DFT results

r2SCAN+rVV10 predicts that DyI3 (space group C2/m) has a volume of 42.3 Å³ per atom.